Computed values

Task: estimate the r²SCAN+rVV10 result for wurtzite GaN with Si on 18.8% of the cation sites and compensating vacancies on 6.25% of the cation sites (stress-free, one quasi-random Ga36Si9N48 cell, lowest unconstrained path found for polarization reversal in 48 formula units).
Answer: cell volume per cation at the saddle point 21.81 Å³, (c/a)_TS 1.631 and calculated band gap (at the transition state) 2.08 eV

Task: estimate the RPBE result for W_6 on clean Ta-terminated θ-TaN(0001) (lowest form found, unreacted with the surface) (remark: the same calculation in r2SCAN+rVV10 missed its lab check; a larger cell may hold a lower, longer shape).
Answer: binding energy per atom relative to isolated adatoms (positive = bound) 0.64 eV, single-atom removal energy, referenced to an isolated adatom on the surface 0.87 eV, E/atom above the bulk metal 1.03 eV, mean adsorption energy per atom relative to free atoms (positive = exothermic) 6.63 eV, binding energy relative to separate adsorbed clusters of 4 and 2 atoms (positive if bound) 0.41 eV and binding energy relative to separate adsorbed clusters of 3 and 3 atoms (positive if bound) 1.01 eV

Q: What does ωB97M-V//ωB97X-D3(BJ) give for the gas-phase dissociative ionization e⁻ + SnH2(PMe3) → SnH(PMe3)⁺ + H + 2 e⁻ (remark: not checked against measurements)?
A: The thermochemical threshold at 0 K is 8.57 eV.

Task: estimate the LAK on r²SCAN geometries result for an O atom (bonded to 2 In and 1 Ga; 3.20 Å from the defect) at an O vacancy holding one H (charge -1; as H on metal; the missing O was bonded to 2 In and 1 Ga; nearest metals In at 1.7 Å, In at 1.8 Å, In at 2.1 Å, In at 3.0 Å and In at 3.6 Å) in amorphous 4:1:1 indium-gallium-zinc oxide (remark: such values missed their lab check; a learned potential made the glass; it may ionize in a larger cell; metals trap two of the electrons, and in HSE06 such forms are almost never as stable as charge +1).
Answer: ¹⁷O C_Q 4.24 MHz

Q: What does HSE06 hybrid DFT give for interstitial O in monoclinic HfO2 (P21/c) (net spin 1 μB at charge +1 and 0 μB at charge 0) (remark: such energies were too low in their lab check)?
A: The vertical emission energy for radiative capture of an electron by the defect in charge state +1 is 3.00 eV.

Task: estimate the GGA-PBEsol result for interstitial hydrogen in 2H-WS$_{2}$ (No. 194) (2H polytype, at the measured lattice, charge -1, Cs symmetry, local vibrational mode: the 3rd highest of 4, a bend or wag of H across its bond to S).
Answer: ω$_{harm}$ 641 1/cm

Task: estimate the PBE0-D3(BJ) result for gaseous Al(C2H5)2(MeCp).
Answer: molecular dipole 1.14 D, E$_{HOMO}$ -5.85 eV, calculated energy gap between the HOMO and LUMO 5.56 eV, E$_{ZPE}$ 632.8 kJ mol⁻¹ and entropy S°(T) at T = 298 K 491 J/(mol K)

Task: estimate the LC-ωPBE-D3(BJ)/SMD//B3LYP-D4 result for the aqueous cleavage of the P-O bond of PO(OH)2-OSi(OH)3 (a cluster model of phosphosilicate glass) by HF with H3O⁺ (3 further explicit waters, etchant at 1 mol/L, its parts already together, an alternative to the lowest path found, associative path) (remark: this method missed its lab check).
Answer: Gibbs energy of activation at 25 °C taken as the largest increase from the reactants or any preceding minimum 102.9 kJ mol⁻¹

Task: estimate the harmonic transition-state theory on RPBE//rev-vdW-DF2 result for the reaction (Cp)* → cyclo[CCHCHCHCH]* + H* on Si-terminated CoSi2(111) precovered with 2.0 Co(Cp) per nm² (1.49 nm² cell).
Answer: log10(k$_{1}$/s⁻¹), forward step, T = 200 °C 8.3, log10(k$_{1}$/s⁻¹), forward step, T = 300 °C 9.2, log10(k$_{1}$/s⁻¹), forward step, T = 400 °C 9.7 and log10 of the reverse rate constant in s⁻¹ at 300 °C, per site at unit coverages 8.5

Q: What does PBEsol ΔSCF on r²SCAN+rVV10 geometries give for a surface Ni atom (bonded to 4 Si, and to Cl of the adsorbate; 0.3 Å above the adsorbate-free surface's top heavy atom) beside intact adsorbed HfCl4 on clean (010)-oriented NiSi surface (Pnma convention, b shorter than a and c) (coverage 0.89 per nm²) (remark: its lab check passed, but had no case like this; the thin slab distorts; the surface is metastable, as it has a lower form; its calibration, in a metal, may not carry over)?
A: The Fermi-referenced Ni 2p3/2 XPS binding energy calibrated to a single measured peak is 852.87 eV.

Q: What does HSE06 hybrid DFT give for a vacancy on the oxygen sublattice in Si$_{2}$N$_{2}$O (No. 36) (charge -1, spin 1/2, about C1 symmetry, nucleus: O with 2 Si at 1.63 Å, 3.64 Å from the atom with the most spin)?
A: The spin-up minus spin-down p occupation in the atom's PAW sphere is 0.015 electrons.

Q: What does detailed balance with unit sticking on rev-vdW-DF2 give for Al(EtCp)Cl2 adsorbed on Al/Ni-terminated NiAl(110) (remark: this method missed its lab check on binding energies)?
A: The log10(k$_{d}$/s⁻¹) for desorption at 200 °C is -0.4, the log10(k$_{d}$/s⁻¹) for desorption at 300 °C is 2.6 and the log10(k$_{d}$/s⁻¹) for desorption at 400 °C is 4.8.

Task: estimate the HSE06 (relaxed in HSE06) result for Cl on O's site in amorphous In2O3 (at an O site originally bonded to In at 2.09 Å, In at 2.14 Å, In at 2.21 Å, In at 2.27 Å, Fermi level at the conduction band minimum, against ½Cl2 and ½O2) (remark: a learned potential made the glass; not checked against measurements; one site in one model; includes a lasting rearrangement of the glass).
Answer: charged-state formation energy (q = -1) 3.42 eV

Task: estimate the r2SCAN meta-GGA result for an extra Al atom in amorphous Ta2O5 (charge +3, Fermi level at mid-gap, mean over cells' lowest sites) (remark: not checked against measurements; a learned potential made the glass).
Answer: solution energy relative to bulk Al -5.49 eV and solution energy with a gas-phase Al atom as reference -9.08 eV

Q: What does optB88-vdW//rev-vdW-DF2 give for adsorbed SiI$_{3}$OC(CH$_{3}$)(CHC(CH$_{3}$)(O)) on IrSi(011) (Si termination, lattice parameters b < a < c) (remark: the same calculation in rev-vdW-DF2 missed its lab check; a lower, chelated state may have been missed)?
A: The adsorption energy, with more negative values meaning stronger binding is -2.63 eV and the formation energy referenced to gas-phase CH$_{4}$, H$_{2}$O, SiH$_{4}$, HI and H$_{2}$ is 0.06 eV.

Q: What does r²SCAN+rVV10 give for a bilayer of WSSe (S-W-Se from the bottom) midway between AbA BaB and AbA CbC stacking (sites lettered from the bottom, anions in capitals) (remark: not checked against measurements)?
A: The ΔE relative to AbA BaB stacking is 21.82 meV per unit cell, the vdW gap d$_{vdW}$ (atomic plane to atomic plane) is 3.332 Å and the ΔV (top vacuum − bottom vacuum) is 1367.1 mV.

Task: estimate the r²SCAN+rVV10 result for the 180° DW on (10-10) in wurtzite-type Al$_{0.926}$Sc$_{0.037}$B$_{0.037}$N (the zigzag inversion boundary IDB*, one random arrangement of 216 sites).
Answer: average aluminum bond length within a domain 1.890 Å, average scandium bond length within a domain 2.045 Å, average boron bond length within a domain 1.673 Å, mean Al bond length at the domain wall 1.884 Å, mean Sc bond length at the domain wall 2.049 Å and mean B bond length at the domain wall 1.666 Å

Q: What does r2SCAN meta-GGA give for an In atom (bonded to 5 O; to 6 O without the defect; 2.17 Å from the defect) at an O vacancy holding one H (charge -1; as H on metal; the missing O was bonded to 3 In and 1 Ga; nearest metals In at 1.6 Å, In at 1.8 Å, In at 2.2 Å, Zn at 3.5 Å and Ga at 3.6 Å) in amorphous InGaZnO4 (remark: such values missed their lab check, which had only other elements; a learned potential made the glass; metals trap two of the electrons, and in HSE06 such forms are almost never as stable as charge +1)?
A: The quadrupole coupling constant C_Q of ¹¹⁵In is -154 MHz and the asymmetry parameter of the nuclear quadrupole interaction is 0.20.

Q: What does detailed balance with unit sticking on optB88-vdW//rev-vdW-DF2 give for CH$_{3}$CH(CH$_{3}$)CH(CH$_{3}$)CH$_{3}$ on the Al-terminated (100) surface of RuAl (remark: the same calculation in rev-vdW-DF2 missed its lab check on binding energies)?
A: The log10(k$_{d}$/s⁻¹) for desorption at 200 °C is 9.7, the log10(k$_{d}$/s⁻¹) for desorption at 300 °C is 10.7 and the log10(k$_{d}$/s⁻¹) for desorption at 400 °C is 11.4.

Q: What does scalar-relativistic r²SCAN give for an isolated system of one neutral cobalt atom and one neutral cesium atom (lowest electronic state found, classical scattering by the repulsive part of the potential, Co striking Cs at rest, by laboratory energy) (remark: not checked against measurements)?
A: The stopping cross section due to elastic nuclear collisions at 144 eV is 260 eV Å², the stopping cross section due to elastic nuclear collisions at 433 eV is 505 eV Å², the stopping cross section due to elastic nuclear collisions at 1443 eV is 946 eV Å² and the stopping cross section due to elastic nuclear collisions at 4330 eV is 1500 eV Å².

Q: What does HSE06 + Boltzmann transport with a constant mean free path give for TiS (P-6m2) (r2SCAN structure) (remark: the same calculation in r2SCAN missed its lab check)?
A: The Hall carrier density at 295 K from the absolute value of the average Hall coefficient is 0.156 ×10²² cm⁻³ and the 295 K Hall mobility per nm of MFP is 3.98 cm²/Vs.

Q: What does HSE06 on r²SCAN geometries (VASP) give for Ca_In at the ISF on the (111) plane in InAs (No. 216) (charge -1) (remark: not checked against measurements; uncertain by about 0.005 eV from the potential step across the fault)?
A: The dopant segregation energy at the site closest to the fault plane, taken from the side of the polar fault with the lower dopant energy, negative values meaning segregation is favored is -0.066 eV.

Task: estimate the r2SCAN meta-GGA result for the inversion domain boundary of the type IDB* on (10-10) in BeO (P63mc).
Answer: dilatation normal to the fault plane 0.022 Å

Task: estimate the HSE06 hybrid DFT result for Zn substitutional at the Ga site of freestanding single-layer GaTe (remark: such values missed their lab check).
Answer: charge-state transition level (+/0) referenced to the VBM 0.20 eV, charge-state transition level (+/0) under the CBM 1.97 eV, (+1/0) charge transition level relative to the vacuum level -5.53 eV, charge-state transition level (0/-) referenced to the VBM 0.79 eV, charge-state transition level (0/-) under the CBM 1.38 eV and (0/-1) charge transition level relative to the vacuum level -4.94 eV

Task: estimate the ωB97M-V with measured sublimation enthalpies result for the reaction Co(CO)3(NO)(g) + 3 H2O(g) → Co(s) + 3 CO2(g) + 3 H2(g) + NO(g) (remark: this method missed its lab check).
Answer: reaction enthalpy at 298 K -0.73 eV

Q: What does r²SCAN+rVV10 on r²SCAN geometries give for lanthanum interstitial in amorphous hydrogenated silicon, 10 at.% hydrogen (mean over cells' lowest sites) (remark: not checked against measurements; a learned potential made the glass)?
A: The charge-state transition level (3+/+) referenced to the VBM is 0.07 eV.

Q: What does r2SCAN meta-GGA give for the ISF in Ga$_{0.5}$Al$_{0.5}$As (zinc blende, random alloy, (111) fault plane) (without segregation) (remark: this method missed its lab check)?
A: The areal fault energy is 37.4 mJ/m².

Q: What does r2SCAN meta-GGA give for the Cl_O defect in a-In-Ga-Zn-O with a cation ratio of In:Ga:Zn = 3:2:1 (charge +1, as a chloride ion, with Cl bonded to Ga at 2.34 Å, In at 2.60 Å, Ga at 2.60 Å, In at 2.70 Å) (remark: a learned potential made the glass)?
A: The highest local vibrational mode frequency of the defect (harmonic, frozen host) is 289 1/cm and the Bader charge q$_{Bader}$ of that Cl is -0.66 e.

Task: estimate the PBEsol on r²SCAN+rVV10 geometries result for Ba-alloyed SrTiO$_{3}$ perovskite with 4 Ba on the Sr sublattice per 8 formula units (one quasi-random cell, (110) film at +2% biaxial strain, space group Cc, pseudocubic axes a ≤ b) (remark: not checked against measurements; for one orientation of the dopants).
Answer: mean Born dynamical charge of titanium in the a direction 6.41 e, average Z*$_{bb}$(Ti) 6.41 e, ⟨Z*$_{cc}$⟩ of Ti 5.87 e, mean Born dynamical charge of oxygen in the a direction -3.02 e, average Z*$_{bb}$(O) -3.02 e and ⟨Z*$_{cc}$⟩ of O -2.86 e

Q: What does ωB97M-V/SMD//B3LYP-D4 give for the first transition state (TS1) of Si–O bond cleavage by H2O, assisted by H$_{3}$PO$_{4}$, in the SiF$_{3}$-OSiH$_{3}$ cluster model of SiO$_{2}$ in water (3 further explicit waters, etchant at 1 mol/L, associative path; at this point: Si-O forms)?
A: The Si–O(leaving group) Wiberg bond index is 0.78, the IAO atomic charge at the Si centre is 2.07 e, the leaving-oxygen IAO charge is -1.01 e and the Si-O Wiberg bond order (forming bond) is 0.23.

Q: What does RPBE//rev-vdW-DF2 give for the reaction OH* → H* + O* on Mo(110) precovered with 8.0 O per nm² (1.12 nm² cell) (remark: not checked against measurements)?
A: The ΔE of reaction with adsorbates at infinite separation is -0.56 eV.

Q: What does r²SCAN+rVV10 give for CoCp(CO)2 adsorbed on fluorinated β-Ga2O3(010), with 2.9 terminal F and 8.7 bridging F per nm² (coverage 0.73 per nm², intact) (remark: the surface is metastable, as it has a lower form; a bond of the surface opens)?
A: The shortest adsorbate–surface Co–Ga distance is 2.46 Å, the largest Δr(Co–C) upon adsorption is 0.046 Å, the maximum change in C–C bond length upon adsorption is 0.034 Å and the largest Δr(C–O) upon adsorption is -0.014 Å.